Crystal & Symmetry & Functional & Second-order elastic constant C$_{11}$ [GPa] & Second-order elastic constant C$_{12}$ [GPa] & Second-order elastic constant C$_{13}$ [GPa] & Second-order elastic constant C$_{22}$ [GPa] & Second-order elastic constant C$_{23}$ [GPa] & Second-order elastic constant C$_{33}$ [GPa] \\
\hline
AlMn$_{3}$Te$_{6}$ & Pm & r2SCAN+rVV10 & 54.0 & 19.4 & 16.0 & 67.2 & 19.5 & 49.2 \\
AuBa$_{2}$P$_{3}$ & P2$_{1}$/c & r2SCAN+rVV10 & 84.9 & 38.8 & 32.5 & 136 & 38.4 & 85.0 \\